According to HSE, the random-alloy phase of SrxCa1−xWO4 (x = 0.25) (space group I41/a, tetragonal) has a calculated E_gap of 5.8 eV.
At the r²SCAN+rVV10 level, the (001) face of YZrSb (space group I4/mmm, tetragonal) (terminated by Y over Sb) shows a half the trace of the surface stress tensor (tensile positive) of -0.6 N/m.
According to r²SCAN+rVV10 with HSE06 band edges, the N_O defect in Te2O3F2 (space group P-1, triclinic) (site 2i at 0.39 0.15 0.07) (remark: further charges may be stable) has a 300 K emission peak width (FWHM) for capture of a CBM electron by the 0 charge state of 0.67 eV.
At the r²SCAN level, the (100) face of Tb3Cu3Sb4 (space group I-43d, cubic) (terminated by Cu (out of TbCu) over 2 Sb and, on the other side, terminated by Tb (out of TbCu) over 2 Sb) shows a mean surface energy γ of 1.14 J m-2 and an average isotropic surface stress (positive = tensile) of -0.1 N/m.
According to r²SCAN, B hopping between interstitial positions in bulk 2H-WS2 (space group P63/mmc, hexagonal) (-1 charge state) has a migration barrier within the (0 0 1) plane of 1.57 eV and an upper-bound migration barrier for 3D percolation of 2.07 eV.
At the r²SCAN with HSE06 band edges level, the v_Ba defect in double perovskite Ba2YSbO6 (in the growth that favours it most) (remark: further charges may be stable) shows a defect formation enthalpy with the Fermi energy at midgap of -0.22 eV.
At the r²SCAN level, the (110) face of Y5Ni2Bi (space group I4/mcm, tetragonal) (terminated by Y2Bi2 over 2 Y and, on the other side, terminated by 2 Y over Ni) shows a mean surface energy γ of 1.08 J m-2 and an average isotropic surface stress (positive = tensile) of 1.7 N/m.
According to r²SCAN, the (100) face of Ru2HfSi (space group Fm-3m, cubic) (terminated by a half layer of Ru over HfSi) has a γ_surf of 2.7 J m-2.
According to r²SCAN, C migration by the interstitial mechanism in TiO2 (anatase, charge +4) (remark: this method missed its lab check) has a migration barrier in all three dimensions of 1.41 eV.
At the r²SCAN+rVV10 level, the (010) face of wurtz-stannite AgCd2GaSe4 (terminated by Cd2Se2 over GaSe) shows a γ_surf of 0.4 J m-2.
At the HSE level, O vacancy in alpha-MoO3 (space group Pnma) (site 4c at 0.23 0.25 0.03) (remark: further charges may be stable) shows a zero-phonon transition energy for hole capture by the q = +1 defect of 2.09 eV, a structural relaxation energy after a defect of charge +1 captures a hole of 0.53 eV, a mean energy of the phonons coupled to hole capture by a centre of charge +1 of 93 meV, a lower bound on the HR factor for hole capture at charge +1 of 5.7, a classical energy barrier for hole capture by multiphonon emission at charge +1 of 1.14 eV and an emission peak energy for radiative hole capture in charge state +1 of 1.56 eV.
At the r²SCAN+rVV10 level, MnNbSe4 (space group C2/m) shows an E_exfol of 22.8 meV/Å^2, a per-atom exfoliation energy of 85 meV atom⁻¹, a Fermi-level DOS of the isolated layer of 0.37 per eV per atom, a monolayer work function of 5.33 eV and a net magnetisation M of the isolated layer of 3.88 μB per formula unit.
At the HSE level, the (001) face of stannite CuZn2InSe4 (terminated by a half layer of Zn over 2 Se, from the bulk band edges) shows an electron affinity (EA) of 4.0 eV.
At the r²SCAN level, Zn3Mn3O8 (space group C2/m, monoclinic) shows a formation energy of -1.9 eV/atom.
According to r²SCAN+rVV10, the (001) face of BaLaAgSe3 (space group Cmcm, orthorhombic) (terminated by a half layer of BaAgSe over Se) has a γ_surf of 0.7 J m-2.
At the HSE level, interstitial Si in orthorhombic Sr2Si (space group Pnma) shows a charge-state transition level (2+/1+) referenced to the VBM of 0.24 eV, a charge-state transition level (2+/1+) under the CBM of 0.58 eV, a charge-state transition level (1-/2-) referenced to the VBM of 0.78 eV and a charge-state transition level (1-/2-) under the CBM of 0.04 eV.